Computed values

| compound | method | remark | result |
|---|---|---|---|
| the gas-phase reaction SiMeCl3 + NH3 → SiMeCl2(NH2) + HCl | r²SCAN-D4//PBE0-D3(BJ) | - | molar enthalpy of reaction, Δ_rH_m, at 298 K 28.2 kJ/mol |
| the gas-phase reaction SiHMe(OEt)2 → SiH2Me(OEt) + MeCHO | ωB97M-V//PBE0-D3(BJ) | not checked against measurements | molar enthalpy of reaction, Δ_rH_m, at 298 K 178.7 kJ/mol; ΔG (298 K, 1 bar) 127 kJ/mol; ΔG (500 K, 1 bar) 91 kJ/mol; ΔG (700 K, 1 bar) 55 kJ/mol |
| the gas-phase reaction In(OMe) → InH + HCHO | r²SCAN-D4//PBE0-D3(BJ) | not checked against measurements | molar enthalpy of reaction, Δ_rH_m, at 298 K 197.1 kJ/mol |
| gas-phase reaction SbH2(OEt) → SbH + EtOH | CCSD(T)//PBE0-D3(BJ) | not checked against measurements | molar enthalpy of reaction, Δ_rH_m, at 298 K 93.5 kJ/mol |